{"formula": "W3Cr2N5", "sg": "P-6m2", "case": "neutral N vacancy (next to 6 W), 40-atom cell, from the pure elements", "xc": "PET-OMat-S (machine-learned potential)", "energy of formation [eV]": 0.5}
{"formula": "Ga₇AlN₅P₃", "sg": "Pm, No. 6", "case": "neutral N vacancy (site 2 of 5), 32-atom cell, chemical potentials of the pure elements", "xc": "PET-OMat-S (machine-learned potential)", "energy of formation [eV]": 1.5}
{"formula": "Ge₇Si", "sg": "Pm, No. 6", "case": "neutral Ge vacancy (site 4 of 14), Si-rich limit, 32-atom supercell", "xc": "HSE06", "remark": "doubtful: it includes the strain energy of another functional's geometry", "energy of formation [eV]": 3.0}
{"formula": "RhPt₂Zn₄", "sg": "I4/mmm, No. 139", "case": "neutral Pt self-interstitial, 28-atom cell, chemical potentials of the pure elements", "xc": "r²SCAN", "energy of formation [eV]": -0.8}
{"formula": "RhPt₃Pd₃", "sg": "R-3, No. 148", "case": "neutral Pd vacancy, 28-atom cell, chemical potentials of the pure elements", "xc": "PBEsol", "energy of formation [eV]": 1.3}
{"formula": "Cd₃HgSe₃Te", "sg": "P3m1, No. 156", "case": "neutral Cd vacancy (site 2 of 3), 32-atom cell, chemical potentials of the pure elements", "xc": "SOGGA", "remark": "doubtful: it includes the strain energy of another functional's geometry", "energy of formation [eV]": 2.8}
{"formula": "Sc₁₂TiIn₃", "sg": "P4/mmm, No. 123", "case": "neutral Sc-on-In antisite defect (site 2 of 2), 32-atom cell, chemical potentials of the pure elements", "xc": "PBEsol", "energy of formation [eV]": 1.7}
{"formula": "NbPd₆Zn", "sg": "P4/mmm, No. 123", "case": "neutral Zn vacancy, 32-atom cell, chemical potentials of the pure elements", "xc": "r²SCAN", "energy of formation [eV]": 2.6}
{"formula": "Mo₁₂PtGe₃", "sg": "Pmmm, No. 47", "case": "neutral Ge vacancy (site 2 of 2), 32-atom cell, chemical potentials of the pure elements", "xc": "r2SCAN+rVV10+SOC", "remark": "doubtful: it includes the strain energy of another functional's geometry", "energy of formation [eV]": 3.6}
{"formula": "Ge₅Si₁₁", "sg": "P3m1, No. 156", "case": "neutral Ge vacancy (site 2 of 5), Si-rich limit, 64-atom supercell", "xc": "HSE06", "remark": "doubtful: it includes the strain energy of another functional's geometry", "energy of formation [eV]": 3.1}
{"formula": "Ca2Sb2O7", "sg": "Fd-3m", "case": "neutral Ca-on-Sb antisite, 44-atom cell, from the pure elements", "xc": "r²SCAN", "energy of formation [eV]": 2.5}
{"formula": "Ge15C", "sg": "P1", "case": "neutral Ge vacancy (site 11 of 15), 32-atom cell, C-rich", "xc": "r²SCAN", "remark": "doubtful: a label or description may not fit the structure that was computed", "energy of formation [eV]": 2.5}
{"formula": "Sr2ScIr4Ge3", "sg": "P-4m2", "case": "neutral Sc-on-Ir antisite (site 1 of 3), 30-atom cell, from the pure elements", "xc": "HSE06", "remark": "doubtful: it includes the strain energy of another functional's geometry", "energy of formation [eV]": 0.8}
{"formula": "Hf2Zr2CN3", "sg": "R-3m", "case": "neutral Hf vacancy, 32-atom cell, from the pure elements", "xc": "PET-OMAD-S (machine-learned potential)", "energy of formation [eV]": 3.1}
{"formula": "Mg₂InAl₃O₈", "sg": "C2/m, No. 12", "case": "neutral Al vacancy (4-fold site), 28-atom cell, chemical potentials of the pure elements", "xc": "PET-OMat-S (machine-learned potential)", "energy of formation [eV]": 11.6}
{"formula": "Ru₂GeSn", "sg": "P4/mmm, No. 123", "case": "neutral Ru vacancy, 32-atom cell, chemical potentials of the pure elements", "xc": "r²SCAN", "energy of formation [eV]": 0.8}
{"formula": "VZn₇", "sg": "Fm-3m, No. 225", "case": "neutral Zn-on-vanadium antisite defect, V-rich limit, 32-atom supercell", "xc": "PET-OMat-S (machine-learned potential)", "energy of formation [eV]": 0.4}
{"formula": "Zr₄NbCN₄", "sg": "R-3m, No. 166", "case": "neutral Nb-on-Zr antisite defect (next to 3 C and 3 N), 30-atom cell, chemical potentials of the pure elements", "xc": "HSE06", "remark": "doubtful: it includes the strain energy of another functional's geometry", "energy of formation [eV]": 1.2}
{"formula": "Y₈CP₃Se₃", "sg": "R-3m, No. 166", "case": "neutral He in an interstitial position, 30-atom cell, chemical potentials of the pure elements", "xc": "HSE06", "remark": "doubtful: it includes the strain energy of another functional's geometry", "energy of formation [eV]": 0.9}
{"formula": "NaLiTa2S4", "sg": "P-3m1", "case": "neutral Ta-on-Na antisite, 72-atom cell, from the pure elements", "xc": "LDA", "remark": "doubtful: it includes the strain energy of another functional's geometry", "energy of formation [eV]": 4.3}
{"formula": "TiNbWN3", "sg": "P-6", "case": "neutral Nb vacancy, 36-atom cell, from the pure elements", "xc": "rev-vdW-DF2", "remark": "doubtful: it includes the strain energy of another functional's geometry", "energy of formation [eV]": 3.4}
{"formula": "MnFe₂Co₃Ni₆", "sg": "P2/m, No. 10", "case": "neutral Fe-on-Co antisite defect (next to 4 Co, 2 Fe, 2 Mn and 4 Ni), 24-atom cell, chemical potentials of the pure elements", "xc": "SevenNet-0 (machine-learned potential)", "energy of formation [eV]": 0.0}
{"formula": "In₃Sn₃Se₈", "sg": "R-3m, No. 166", "case": "neutral He in an interstitial position, 28-atom cell, chemical potentials of the pure elements", "xc": "r²SCAN", "energy of formation [eV]": 0.2}
{"formula": "RbGeO6I", "sg": "P312", "case": "neutral Rb interstitial, 27-atom cell, from the pure elements", "xc": "r²SCAN", "energy of formation [eV]": -0.8}